P4/mmm FePt(100) on Fddd Sc2S3(001) was studied in r2SCAN+rVV10 (remark: this method failed a lab check: work of separation), where its work of separation equals 1.72 J m⁻².
Within r2SCAN+rVV10, a film of In(110) on NiSi(011), coincidence cell 4 is found to have a work of separation of 1.86 J m⁻², a shortest interatomic distance across the interface of 2.62 Å and a work function difference (In minus NiSi) of -0.648 eV.
Within r2SCAN+rVV10, a film of Ag(111) on GdGaO3(100) (remark: this method failed a lab check: work of separation) is found to have a work of separation of 0.967 J m⁻².
a film of LiO(0001) on Nb2O5(100) was studied in r2SCAN+rVV10, where its work of separation equals 0.616 J m⁻², its shortest interatomic distance across the interface equals 1.91 Å and its dipole-induced potential shift at the interface equals -1.34 eV.
Within r2SCAN+rVV10, a film of La2Si2O7(001) on TlI(111) is found to have a work of separation of 0.542 J m⁻², a shortest interatomic distance across the interface of 2.49 Å and a dipole-induced potential shift at the interface of 0.483 eV.
Within r2SCAN+rVV10, a film of FeB(210) on BaMoO3(100) is found to have a work of separation of 2.05 J m⁻², a shortest interatomic distance across the interface of 2.11 Å and a work function difference (FeB minus BaMoO3) of 1.85 eV.
a film of Pd(111) on LaRh2(111) was studied in r2SCAN+rVV10, where its work of separation equals 3.35 J m⁻², its shortest interatomic distance across the interface equals 2.58 Å and its work function difference (Pd minus LaRh2) equals 2.33 eV.
Within r2SCAN+rVV10, a film of AlInN2(010) [wurtzite (10-10)] on InGaN2(010) [wurtzite (10-10)] is found to have a work of separation of 3.67 J m⁻², a shortest interatomic distance across the interface of 2.16 Å and a dipole-induced potential shift at the interface of -0.105 eV.
Within r2SCAN+rVV10, an Au(111)/YVO4(100) (zircon type) stack (remark: this method failed a lab check: a work of adhesion's change between two substrates) is found to have a work of separation of 0.570 J m⁻², an interfacial work of adhesion (bounded above by 2γ of the metal) of 0.575 J m⁻² and a wetting angle θ of 122 degrees.
a film of Ba3P2O8(0001) on Bi2Te2Se(0001) was studied in r2SCAN+rVV10, where its work of separation equals 0.240 J m⁻², its shortest interatomic distance across the interface equals 3.50 Å and its dipole-induced potential shift at the interface equals -0.453 eV.
a film of Sn(100) on LaCu2(10-11), coincidence cell 2 was studied in r2SCAN+rVV10, where its work of separation equals 1.96 J m⁻², its shortest interatomic distance across the interface equals 2.56 Å and its work function difference (Sn minus LaCu2) equals 0.982 eV.
Within r2SCAN+rVV10, P-3m1 PtSe2(0001) on P42/nmc Nb4O5(201) is found to have a work of separation of 1.16 J m⁻², a shortest interatomic distance across the interface of 2.55 Å and a work function difference (PtSe2 minus Nb4O5) of 1.41 eV.
Within r2SCAN+rVV10, Pmn21 Ag3AsS4(010) on I4/mmm Cs2HgO2(101) is found to have a work of separation of 0.221 J m⁻², a shortest interatomic distance across the interface of 3.47 Å and a dipole-induced potential shift at the interface of 1.44 eV.
a film of ErAs(100) on ScVO4(110) was studied in r2SCAN+rVV10 (remark: this method failed a lab check: work of separation), where its work of separation equals 0.866 J m⁻².
Within r2SCAN+rVV10, a film of Pt(111) on ZrC(100) is found to have a work of separation of 3.55 J m⁻², a shortest interatomic distance across the interface of 2.08 Å and a work function difference (Pt minus ZrC) of 1.76 eV.
Within r2SCAN+rVV10, Im-3m Cr(110) on Fm-3m Mg2Si(110) (remark: this method failed a lab check: work of separation) is found to have a work of separation of 2.67 J m⁻².
Within r2SCAN+rVV10, a film of Al(110) on Mo2C(101) is found to have a work of separation of 4.01 J m⁻², a shortest interatomic distance across the interface of 2.05 Å and a work function difference (Al minus Mo2C) of -0.0676 eV.
P213 CoSi(111) on Pmmn Ag3Sn(100) was studied in r2SCAN+rVV10, where its work of separation equals 2.40 J m⁻², its shortest interatomic distance across the interface equals 2.47 Å and its work function difference (CoSi minus Ag3Sn) equals 0.620 eV.
Within r2SCAN+rVV10, a film of BaMg2Sb2(0001) on Ge(100), coincidence cell 2 is found to have a work of separation of 0.975 J m⁻², a shortest interatomic distance across the interface of 2.63 Å and a dipole-induced potential shift at the interface of -1.09 eV.
a film of CaAl4O7(100) on BaAl2O4(10-10), coincidence cell 2 was studied in r2SCAN+rVV10, where its work of separation equals 2.19 J m⁻², its shortest interatomic distance across the interface equals 1.74 Å and its dipole-induced potential shift at the interface equals -0.632 eV.
a film of AgScSe2(10-10) on Al6Ge5(11-20) was studied in r2SCAN+rVV10, where its work of separation equals 1.49 J m⁻², its shortest interatomic distance across the interface equals 2.38 Å and its dipole-induced potential shift at the interface equals 0.594 eV.
a film of TiO2(112) [I41/amd] on Si(100) was studied in r2SCAN+rVV10, where its work of separation equals 1.38 J m⁻², its shortest interatomic distance across the interface equals 1.70 Å and its dipole-induced potential shift at the interface equals 0.128 eV.
a film of PdCoO2(01-12) on CdTe(100) was studied in r2SCAN+rVV10 (remark: this method failed a lab check: work of separation), where its work of separation equals 0.999 J m⁻².
a film of CuAu3(100) on TiC(100) was studied in r2SCAN+rVV10, where its work of separation equals 2.61 J m⁻², its shortest interatomic distance across the interface equals 1.95 Å and its work function difference (CuAu3 minus TiC) equals 0.329 eV.
an Al3Sc(111)/BeO(11−20) (wurtzite type) stack was studied in r2SCAN+rVV10 (remark: this method failed a lab check: a work of adhesion's change between two substrates), where its work of separation equals 0.440 J m⁻², its interfacial work of adhesion (bounded above by 2γ of the metal) equals 0.441 J m⁻² and its wetting angle θ equals 135 degrees.
a film of Ag(100) on NaInSe2(10-14) was studied in r2SCAN+rVV10 (remark: this method failed a lab check: work of separation), where its work of separation equals 0.839 J m⁻².
a film of cubic GeTe(111) on Li2CN2(100) was studied in r2SCAN+rVV10, where its work of separation equals 0.274 J m⁻², its shortest interatomic distance across the interface equals 2.34 Å and its dipole-induced potential shift at the interface equals 0.743 eV.
a film of PtSn2(111) on W2B(001) was studied in r2SCAN+rVV10, where its work of separation equals 2.71 J m⁻², its shortest interatomic distance across the interface equals 2.66 Å and its work function difference (PtSn2 minus W2B) equals -0.815 eV.
P42/m La2Pd2O5(100) on P-3m1 La2O3(0001) was studied in r2SCAN+rVV10, where its work of separation equals 1.14 J m⁻², its shortest interatomic distance across the interface equals 2.26 Å and its dipole-induced potential shift at the interface equals -0.592 eV.
Within r2SCAN+rVV10, a film of ZrH2(112) on TaSi2(10-10) is found to have a work of separation of 3.58 J m⁻², a shortest interatomic distance across the interface of 1.93 Å and a work function difference (ZrH2 minus TaSi2) of -0.820 eV.
Within r2SCAN+rVV10, a film of NiB(010) on Sr2Nb5O9(001) is found to have a work of separation of 1.89 J m⁻², a shortest interatomic distance across the interface of 2.16 Å and a work function difference (NiB minus Sr2Nb5O9) of 2.24 eV.
a film of ZrOS(100) on NiO(100) was studied in r2SCAN+rVV10, where its work of separation equals 1.77 J m⁻², its shortest interatomic distance across the interface equals 2.06 Å and its dipole-induced potential shift at the interface equals 0.372 eV.